Calculated properties

[PBEsol] NbZn2Ga in P4/mmm, under uniaxial strain of -2.25% in the [100] direction: average volume per atom = 14.6 Å^3/atom